Ba2AgO4 (I4/mmm) was studied in DFT (PBEsol), where its bulk modulus B equals 104 GPa.

Within r2SCAN meta-GGA, Sc2SeS (R-3m) is found to have an a-axis lattice constant of 3.763 angstrom, a c-axis lattice parameter of 18.61 angstrom, a density of 4.387 g/cm3 and an average nearest-neighbor distance of 2.619 angstrom.